According to r²SCAN+rVV10, the reaction O-H* + Mo(PhEt)2 → O-Mo(PhEt)(PhEt·H)* (Mo(PhEt)2 = bis(ethylbenzene)molybdenum) on a-SiO2 with a surface OH coverage of 4.1 per nm² (1.45 nm² cell) (remark: this method missed its lab check on barriers; a lower path may exist; an approximate top, which may be no true saddle; one patch of a glass that a learned potential made; the slab has a lower form) has an activation barrier (from the adsorbed state) of 1.15 eV and a transition-state energy (relative to the separated reactants) of -0.10 eV.

At the r²SCAN+rVV10 level, the etch step (*Ge)2(*GeF)GeF + HF(g) → (*Ge)(*GeF)GeF2 + *GeH (HF breaking the Ge-Ge back bond) on Ge(100)-2×1 with the dangling bond of every dimer atom saturated by one F (1.28 nm² cell) (remark: this method missed its lab check on barriers) shows an activation barrier (from the adsorbed state) of 1.68 eV, a transition-state energy (relative to the separated reactants) of 1.09 eV and a reverse barrier of 0.98 eV.